Computed values

PET-MAD-S 1.6 (machine-learned potential) run on In2B2P3As in #156 finished: lowest q = 0 optical phonon frequency ν_opt (minus sign if imaginary) = -32.74 cm^-1
HSE06+D3(BJ) run on AsSb in #194 (remark: doubtful: it includes the strain energy of another functional's geometry) finished: relative energy E_rel (reference: C2/m structure) = 139.4 meV per atom
MACE-MPA-0 (machine-learned potential) run on AlVCr in #107 finished: elastic stiffness coefficient c44 = 100.9 GPa, Poisson's ratio (Hill) = 0.260, longitudinal wave velocity of the polycrystalline aggregate = 7.255 km s⁻¹, vt (polycrystal) = 4.131 km s⁻¹, Debye temperature from elastic constants = 574.6 K
DFT-PBEsol run on CaBi2SnO6 in P-6m2 finished: V/N = 15.5 A^3/atom